DFT results

With DFT-LDA, we obtain for cubic La6In2NO (Fm-3m) a volume of 24.9 Å³/atom. Calculations on rhombohedral Cd3Hg2Se5 (R3m) (+0.5% biaxial strain in the (10-10) plane) with HSE yield a calculated smallest direct gap of 0.641 eV. Calculations on tetragonal Pb2LaNbO6 (I4/m) with MACE-MPA-0 (machine-learned potential) yield a volume of 15.7 Å³/atom. With HSEsol+SOC, we obtain for cubic MoAu2 (Fd-3m) a density of states within about 0.2 eV of the Fermi level of 0.919 states/eV per atom. With AM05, we obtain for zinc-blende BeSe (F-43m) a volume of 17.0 Å³/atom. Calculations on TiNb3 (Immm) with HSE yield an energy of formation of 0.04 eV/atom. With GGA-PBEsol, we obtain for monoclinic BiSbIn2S6 (Pm) a mean electronic relative permittivity of 10.90 and a long-wavelength refractive index (mean over directions) of 3.302. Calculations on tetragonal Sr4GeS5 (I4) with PBEsol+SOC yield a calculated smallest direct gap of 2.619 eV. Calculations on monoclinic SrZn2Cl2F4 (Cm) with GGA-PBEsol (remark: doubtful) yield a hole mass (harmonic mean over directions) of 2.197 m_e. Calculations on orthorhombic MgCd2HgS4 (Amm2) with r²SCAN yield a density of 4.830 g/cm³, a mean distance to the nearest neighbour of 2.503 Å, a lattice constant a of 4.134 Å, a lattice constant b of 8.243 Å, a lattice constant c of 11.66 Å and a mean distance from the S site to its 4 nearest neighbours of 2.528 Å. With DFT-LDA, we obtain for monoclinic AlInSi2S6 (Cm) a volume of 20.0 Å³/atom. Calculations on Sr3La3AlGa2Si3 (C2) with PET-OMat-S (machine-learned potential) yield a volume of 28.3 Å³/atom. With GGA-PBEsol, we obtain for VTiSi (P4/nmm) (on the lattice of ZrTiSi) a density of states within about 0.2 eV of the Fermi level of 1.159 states/eV per atom, a Drude plasma energy (mean over directions) of 3.282 eV, a Drude plasma energy (in the basal plane) of 3.659 eV, a Drude plasma energy (along c) of 2.354 eV, a resistivity times mean free path, ρλ (mean over directions) of 12.65 10⁻¹⁶ Ω m² and a resistivity times mean free path, ρλ (in the basal plane) of 10.64 10⁻¹⁶ Ω m². Calculations on tetragonal WRu2Ga (P4/mmm) with WC yield a volume of 14.1 Å³/atom. Calculations on triclinic Na2AlGaS3Te (P1) with DFT-LDA yield a mean electron mass of 0.25 m_e. Calculations on orthorhombic KPbF3 (Pmmn) with EV93 (remark: doubtful) yield a hole mass (harmonic mean over directions) of 2.658 m_e. Calculations on CuZn2WAs4 (I-42m) with r²SCAN yield a volume of 22.2 Å³/atom. Calculations on cubic LiYAuAl (F-43m) with DFT-LDA yield a volume of 17.6 Å³/atom. With vdW-DF3-opt1, we obtain for PtAu2 (C2/m) a volume of 16.5 Å³/atom. Calculations on tetragonal HgZnTe2 (P-4m2) (+3% biaxial strain in the (001) plane, other dimensions held) with HSE yield a calculated band gap of 0.71 eV. Calculations on K2HfCl4Br2 (I4/m) with GGA-PBEsol (remark: without LO-TO splitting) yield a top optical phonon of 310 cm-1. Calculations on HfRuI6 (P-31m) (-1.5% biaxial strain in the (0001) plane) with HSE06+D3 yield a lowest optical phonon at the zone centre (negative if imaginary) of -32.23 cm⁻¹. With PET-MAD-S 1.6 (machine-learned potential), we obtain for tetragonal BaAl2AuZn (I4mm) a shear modulus (Hill average) of 31.76 GPa, a Young's modulus (Hill average) of 80.81 GPa, an elastic constant C11 of 110.7 GPa, an elastic constant C12 of 22.80 GPa, an elastic constant C13 of 45.78 GPa and an elastic constant C33 of 81.75 GPa. Calculations on monoclinic TiSiO4 (P2/c) with GGA-PBEsol yield a calculated smallest direct gap of 2.710 eV. Calculations on B2 NiAl (+2% uniaxial strain along [110]) with GGA-PBEsol (remark: without LO-TO splitting) yield a top optical phonon of 310 cm-1. Calculations on orthorhombic Ca2Au3Ga (Pmm2) with PET-OMAD-S (machine-learned potential) yield a bulk modulus of 62 GPa. With r²SCAN, we obtain for CrAu3 (Pm-3m) (remark: without LO-TO splitting) a top optical phonon of 178 cm-1. With GGA-PBEsol, we obtain for orthorhombic SrSnO2 (Pmmn) (remark: doubtful) a mean electron mass of 0.71 m_e. Calculations on tetragonal RhNi (P4/mmm) with GGA-PBEsol yield an elastic constant C13 of 216.3 GPa, an elastic constant C33 of 335.1 GPa, an elastic constant C44 of 173.8 GPa, a Poisson's ratio (Hill average) of 0.298, a longitudinal speed of sound in a polycrystal of 6.168 km/s and a transverse speed of sound in a polycrystal of 3.305 km/s. With GGA-PBEsol, we obtain for CdZn3SeTeS2 (Amm2) a mean electron mass of 0.11 m_e. With EAM (force field), we obtain for hexagonal TiCo5 (P-62m) an elastic constant C44 of 55.42 GPa, a Poisson's ratio (Hill average) of 0.352, a longitudinal speed of sound in a polycrystal of 5.540 km/s, a transverse speed of sound in a polycrystal of 2.650 km/s and an elastic Debye temperature of 386.6 K. Calculations on orthorhombic ScNiAl2 (Cmcm) with GGA-PBEsol yield a volume of 15.6 Å³/atom.